Within r²SCAN, molybdenum rhodium boride (MoRh₂B₄) [Immm, orthorhombic] is found to have a shear modulus of 148 GPa, a Young's modulus of 385 GPa, a Poisson's ratio of 0.30, a mass per unit volume of 8.83 g/cm³, a bulk modulus −V(∂P/∂V) of 318 GPa and a universal elastic anisotropy index of 0.07.

Within r²SCAN, the Ca-Ga compound CaGa₂ [Imma, orthorhombic] is found to have a ρλ along the worst axis of 38.9 ×10⁻¹⁶ Ω m².